r2SCAN meta-GGA run on Ta5Sb4 (I4/m, tetragonal) finished: density = 12.18 g/cm³, energy above competing phases = -36 meV/atom, cohesive energy = 5.76 eV/atom, states at Fermi level = 0.40 per eV per atom
r2SCAN meta-GGA run on Sc5Co (C2/m, monoclinic) finished: density = 3.59 g/cm³, energy above competing phases = 36 meV/atom, cohesive energy = 4.21 eV/atom, states at Fermi level = 0.77 per eV per atom
r2SCAN meta-GGA run on Y16Bi15VO48 (P1, triclinic) finished: density = 7.01 g/cm³, energy above competing phases = 94 meV/atom, cohesive energy = 5.58 eV/atom
r2SCAN meta-GGA run on Li2BeGeO4 (I-4, tetragonal) finished: density = 3.56 g/cm³, energy above competing phases = 18 meV/atom, cohesive energy = 5.13 eV/atom
r2SCAN meta-GGA run on BaSiF6 (F-43m, cubic) finished: density = 3.67 g/cm³, energy above competing phases = 48 meV/atom, cohesive energy = 5.29 eV/atom; vs experiment: BaSiF6 (R-3m): density = 4.29 g/cm³ (294 K)
r2SCAN+U run on RaMn23F48 (P1, triclinic) finished: density = 4.19 g/cm³
OFR2 run on Mg4Cu (I4/m, tetragonal) finished: density = 2.81 g/cm³
r2SCAN meta-GGA run on AlSiP3 (Pnma) finished: density = 2.76 g/cm³, energy above competing phases = 12 meV/atom, cohesive energy = 4.06 eV/atom
r2SCAN meta-GGA run on Au2ZrAl (Fm-3m, cubic) finished: density = 11.77 g/cm³, energy above competing phases = 32 meV/atom, states at Fermi level = 0.29 per eV per atom
r2SCAN+rVV10 run on AuBr (P42/ncm) finished: density = 8.41 g/cm³, energy above competing phases = 1 meV/atom, cohesive energy = 2.72 eV/atom; vs experiment: AuBr (phase not stated): cohesive energy = 494 kJ/mol (heats of formation); AuBr (tetragonal): density = 7.955 g/cm³
r2SCAN meta-GGA run on Zr2N2Se (P63/mmc, hexagonal) finished: density = 6.27 g/cm³, energy above competing phases = -155 meV/atom, cohesive energy = 6.58 eV/atom
r2SCAN+rVV10 run on Mg2GaPN4 (Pc, monoclinic) finished: density = 3.89 g/cm³, energy above competing phases = -3 meV/atom, cohesive energy = 4.74 eV/atom